DFT results

Q: What does PBE give for a neutral O vacancy in rutile GeO2 [P42/mnm] (24-atom cell, O-rich)?
A: The ΔEf is 4.3 eV.